Task: estimate the r2SCAN result for a neutral Zn-on-Mg antisite (next to 1 Ga, 10 Mg and 1 Zn) in GaMg14Zn (P-6m2) (48-atom simulation cell).
Answer: density of states within about 0.4 eV of the Fermi energy 0.342 states/eV per atom

Q: What does HSE06 give for C4SiTa2Ti (P3m1)?
A: The density of states within about 0.4 eV of the Fermi energy is 0.306 states/eV per atom.

Task: estimate the r2SCAN result for Sn incorporated on the Nb sublattice in niobium monosulfide (NbS) (P-3m1) (1/18 substitution).
Answer: density of states within about 0.4 eV of the Fermi energy 0.557 states/eV per atom

Task: estimate the r²SCAN+SOC result for Sc3Ru4In (C2/m).
Answer: density of states within about 0.4 eV of the Fermi energy 0.817 states/eV per atom